PET-OMat-S (machine-learned potential) run on Al3MoSc2Ti2 (I-4m2) finished: elastic constant C44 = 63.55 GPa, Poisson's ratio (Hill average) = 0.323, longitudinal speed of sound in a polycrystal = 6.086 km/s, transverse speed of sound in a polycrystal = 3.110 km/s, elastic Debye temperature = 399.5 K
DFT (PBEsol) run on GeNi4Si3Zr3 (Imm2), -2% biaxial strain parallel to (001) finished: volume = 14 Å³ per atom
DFT (PBEsol) run on Ga4O12ScY3 (Pm) finished: bulk modulus = 194 GPa
PET-MAD-S 1.6 (machine-learned potential) run on Pb2S4SnZn (P4/mmm) (remark: without LO-TO splitting) finished: top optical phonon = 317 cm⁻¹
PBEsol+DMFT run on CoPdPt4 (Pmmm) finished: largest lasting moment of a d shell in the paramagnet = 1.454 μB, largest instantaneous moment of a d shell = 1.871 μB, mass enhancement of the quasiparticles = 2.009
vdW-DF-cx run on Ca2HfIr4Zr3 (C222) finished: density of states within about 0.2 eV of the Fermi level = 0.702 states/eV per atom
DFT (PBEsol) run on SrCu (P63/mmc) finished: computed band gap = 0.0 eV
DFT (PBEsol) run on B2 RuV, starting from the P4/mmm structure finished: energy of formation = -0.2 eV per atom